## (Ca, Si)-codoped w-GaN with Ca on 8.33% and Si on 8.33% of cation sites, (0001)-oriented film at +2% epitaxial strain, biaxial, one Ga40Ca4Si4N48 special quasirandom structure, uniform switching through the hexagonal layered (h-BN-type) phase
HSE06 on r²SCAN+rVV10 geometries results
remark: not checked against measurements
energy barrier to polarisation reversal, ΔEb: 458.6 meV per formula unit

## Pca21 HfO2 with N replacing 1.56% of the anions and H replacing 1.56% of the anions, unstressed, Hf32O62NH simulation cell, uniform polarization switching through a tetragonal intermediate structure
DFT-LDA results
remark: not checked against measurements
energy barrier to polarisation reversal, ΔEb: 74.2 meV per formula unit
relative energy of the reversed state (initial state = 0, dopants not redistributed): 3.3 meV per formula unit
Psp (half the switching charge along c): 55.4 μC/cm2

## gadolinium-doped HfO2 in the polar Pca2_1 phase, Gd on 12.5% of cation sites with compensating V_O on 3.12% of O sites, (111) layer under equibiaxial strain of 0%, one Hf28Gd4O62 special quasi-random cell, domain-wall-free polarization reversal through the tetragonal phase
HSE06 on r²SCAN+rVV10 geometries results
remark: not checked against measurements; the tetragonal structure is distorted
energy barrier to polarisation reversal, ΔEb: 42.7 meV per formula unit

## (Zn, Ti)-codoped w-GaN with Zn on 16.7% and Ti on 16.7% of cation sites, (0001)-oriented film at +2% epitaxial strain, biaxial, one Ga32Zn8Ti8N48 special quasirandom structure, uniform switching through the hexagonal layered (h-BN-type) phase
r²SCAN+rVV10 results
remark: not checked against measurements
energy barrier to polarisation reversal, ΔEb: 311.5 meV per formula unit
relative energy of the reversed state (initial state = 0, dopants not redistributed): -0.4 meV per formula unit
Psp (half the switching charge along c): 122.2 μC/cm2